Simulation summary

Formula & Space group & Theory & Formation energy per atom [eV/atom] \\
\hline
Cs3LaPm2Te6 & C2/m & r2SCAN+rVV10 & -1.7 \\
AlAu$_2$Hf$_3$ & Fd$\bar{3}$m & r²SCAN & -0.5 \\
UCo2 & Fd-3m & r²SCAN & -0.1 \\
Sc4Ni2Cu & R-3m & r²SCAN & -0.3 \\
Zn$_{10}$Ni$_2$Y & Fmmm & r²SCAN & -0.3 \\
Na4PoS & I41/amd & r2SCAN+rVV10 & -1.1 \\
Rb$_2$K$_2$O$_5$N$_2$ & Immm & r²SCAN & -1.0 \\
C$_{20}$H$_{20}$Cl$_{14}$Hg$_3$N$_4$ & P$\bar{1}$ & r2SCAN+rVV10 & -0.3 \\